First-principles data

- (0001) graphite surface, one impact of a neutral 5 eV Ar atom, incident at 45° from the normal, on a line that passes 1.47 Å from C at the top and 0.92 Å from C at the top, slab at 0 K: r2SCAN molecular dynamics (remark: not checked against measurements; one trajectory, not a mean) exit angle of the reflected Ar (from the normal) 59 degrees, scattering angle of the reflected Ar (from its incident direction) 76 degrees
- fluorinated m-HfO2(-111) slab with F coverage of 18.3 nm⁻², one impact of a neutral 25 eV Ar atom, incident along the normal, aimed at a point 0.1 Å from the highest atom, which is F, on a line that passes 0.08 Å from F 1.8 Å above the top and 0.69 Å from Hf at the top, slab at 0 K: r2SCAN molecular dynamics (remark: not checked against measurements; one trajectory, not a mean) exit angle of the reflected Ar (from the normal) 38 degrees, scattering angle of the reflected Ar (from its incident direction) 142 degrees